compound, symmetry, functional, result
HoGa, Cmcm, r²SCAN, Ho site magnetic moment without 4f moments 0.08 μB
tetragonal Ag2 Mg1 Sn1 Te4, "I-4, no. 82", r²SCAN+rVV10, modulus of elasticity in shear 12.5 GPa; Young's modulus E 34.2 GPa; Poisson ratio 0.37; crystal density 5.46 g/cm³; bulk modulus under hydrostatic loading 42.5 GPa; A^U 0.99
orthorhombic Ca2 Pd1 Rh1 Zn1, "Imm2, no. 44", r²SCAN, plasma frequency 4.64 eV; √⟨v_F²⟩ 6.96 ×10⁵ m/s; product of resistivity and mean free path 16.3 ×10⁻¹⁶ Ω m²; lowest plasma frequency ωp 3.86 eV; largest intraband plasma frequency 5.19 eV; ρ × λ (best axis) 13.2 ×10⁻¹⁶ Ω m²
orthorhombic Ir2 Sc3 Y1, "Pmc21, no. 26", r²SCAN, principal component of the electric field gradient at the yttrium site -1.49 ×10²¹ V/m²; yttrium electric field gradient (EFG) asymmetry parameter 0.88
orthorhombic Ho1 Te3, "Cmcm, no. 63", r²SCAN+rVV10, C44 14.7 GPa; C55 54.4 GPa; C66 15.7 GPa
orthorhombic Bi2 O2 S1, "Pnnm, no. 58", r²SCAN, electron occupation of the 6s subshell per bismuth atom 1.8; occupied Bi 6s band centre relative to the VBM -9.10 eV; electron occupation of the 6p subshell per bismuth atom 1.5; occupied Bi 6p band centre relative to the VBM -4.02 eV; electron occupation of the 2p subshell per oxygen atom 4.9; occupied O 2p band centre relative to the VBM -3.54 eV
tetragonal Cu1 Rh3 Si4 Y2, "P-4m2, no. 115", r²SCAN, electron occupation of the 3p subshell per silicon atom 2.9; occupied Si 3p band centre relative to EF -3.64 eV
monoclinic ordered K1.5Na0.5F3, "C2/c, no. 15", r²SCAN, hole mass 9° off [101] 47 m0
monoclinic Cl8 O2 Se4 Te3 W2, "Cc, no. 9", r²SCAN+U+rVV10, calculated direct band gap 1.04 eV; bandgap calculated with spin–orbit coupling (SOC) 0.93 eV
C10H16N10OS2, P-1, r²SCAN+rVV10, density of states effective mass for electrons 5.0 m0; effective density of states in the conduction band at 300 K 2.8e+20 cm⁻³; gap to the next-higher conduction band 0.00 eV; effective mass of holes 14 m0; hole DOS effective mass 8.5 m0; effective density of states in the valence band at 300 K 6.2e+20 cm⁻³
cubic Ag1 Ce1 Cl6 Fr2, "Fm-3m, no. 225", r²SCAN+U, electron band mass 16.00 m0
La2ZnSnSe5, Cmc21, r²SCAN+rVV10, effective electron mass in the a direction 0.67 m0; electron effective mass along c 1.8 m0; electron effective mass along b 1.9 m0
orthorhombic Au2 Ba3 Zn2, "Immm, no. 71", r²SCAN, ε′(633 nm) -9.5; imaginary dielectric function ε2(633 nm) 12
orthorhombic Au4 Pd3 Zn2, "Immm, no. 71", HSE06, calculated band gap 0.00 eV
monoclinic Ag2 Bi1 Cl5, "C2/c, no. 15", r²SCAN+rVV10 shifted to the HSE06 gap, n∞ 2.10; electronic dielectric constant 4.39; refractive index at a wavelength of 589 nm 2.19; birefringence Δn at long wavelengths 0.070; birefringence at 589 nm 0.079; Abbe number 15
monoclinic Co1 P1 Sc2, "P21/m, no. 11", r²SCAN, electron occupation of the 3d subshell per scandium atom 1.9; occupied Sc 3d band centre relative to EF -2.00 eV; electron occupation of the 3d subshell per cobalt atom 8.0; occupied Co 3d band centre relative to EF -1.42 eV; electron occupation of the 3p subshell per phosphorus atom 4.1; occupied P 3p band centre relative to EF -4.02 eV